Computed values

La₆SiP₄ (Cmcm, orthorhombic) by r²SCAN+rVV10 => average QTAIM atomic volume of La 24.9 Å^3, average QTAIM atomic volume of Si 40.7 Å^3, average QTAIM atomic volume of P 32.4 Å^3
TlCs₂PCl₆ (Fm-3m, cubic) by r²SCAN+rVV10 => average QTAIM atomic volume of Cs 39.8 Å^3, average QTAIM atomic volume of Tl 27.2 Å^3, average QTAIM atomic volume of P 12.2 Å^3, average QTAIM atomic volume of Cl 31.4 Å^3
Zn₂₄Sc₅ (I-43m, cubic) by r2SCAN => average QTAIM atomic volume of Sc 11.6 Å^3, average QTAIM atomic volume of Zn 16.3 Å^3
alpha-ZnLi₂GeS₄ by r2SCAN => average QTAIM atomic volume of Li 3.7 Å^3, average QTAIM atomic volume of Zn 13.3 Å^3, average QTAIM atomic volume of Ge 12.8 Å^3, average QTAIM atomic volume of S 31.7 Å^3
RhCo₃ (Pm-3m, cubic) by r2SCAN => average QTAIM atomic volume of Co 10.8 Å^3, average QTAIM atomic volume of Rh 15.3 Å^3
Rh₃SrP₂ (C2/m, monoclinic) by r2SCAN => average QTAIM atomic volume of Sr 15.8 Å^3, average QTAIM atomic volume of Rh 16.6 Å^3, average QTAIM atomic volume of P 15.7 Å^3
PtCdBi₂O₆ (R3, rhombohedral) by r2SCAN => average QTAIM atomic volume of Bi 18.7 Å^3, average QTAIM atomic volume of Cd 14.0 Å^3, average QTAIM atomic volume of Pt 12.9 Å^3, average QTAIM atomic volume of O 12.5 Å^3
CoFeB (Pmma, orthorhombic) by r2SCAN => average QTAIM atomic volume of Fe 9.2 Å^3, average QTAIM atomic volume of Co 10.1 Å^3, average QTAIM atomic volume of B 7.9 Å^3
FeSn2 (C2/m) by r2SCAN => average QTAIM atomic volume of Fe 13.9 Å^3, average QTAIM atomic volume of Sn 25.1 Å^3
Cr₂WV₃ (P4/mmm, tetragonal) by r2SCAN => average QTAIM atomic volume of V 11.1 Å^3, average QTAIM atomic volume of W 18.8 Å^3, average QTAIM atomic volume of Cr 14.0 Å^3
In₅Pd₃Ba₂ (Ibam, orthorhombic) by r2SCAN => average QTAIM atomic volume of Ba 27.6 Å^3, average QTAIM atomic volume of Pd 26.1 Å^3, average QTAIM atomic volume of In 25.3 Å^3
Y₃LaNa₄Te₈ (R-3m, rhombohedral) by r²SCAN+rVV10 => average QTAIM atomic volume of Na 10.2 Å^3, average QTAIM atomic volume of La 22.9 Å^3, average QTAIM atomic volume of Y 16.6 Å^3, average QTAIM atomic volume of Te 49.7 Å^3
Al₉Ga₂Ca₃ (Immm, orthorhombic) by r2SCAN => average QTAIM atomic volume of Ca 14.1 Å^3, average QTAIM atomic volume of Ga 24.6 Å^3, average QTAIM atomic volume of Al 21.2 Å^3
AgNpO4 (P21/c) by r2SCAN => average QTAIM atomic volume of Ag 18.8 Å^3, average QTAIM atomic volume of Np 13.8 Å^3, average QTAIM atomic volume of O 14.3 Å^3
ScPtCu (Cmcm) by r2SCAN => average QTAIM atomic volume of Sc 9.9 Å^3, average QTAIM atomic volume of Pt 24.4 Å^3, average QTAIM atomic volume of Cu 14.7 Å^3
C14H16CdN2O6 (P21/c) by r²SCAN+rVV10 => average QTAIM atomic volume of N 14.3 Å^3, average QTAIM atomic volume of H 5.2 Å^3, average QTAIM atomic volume of Cd 14.6 Å^3, average QTAIM atomic volume of C 9.3 Å^3, average QTAIM atomic volume of O 17.0 Å^3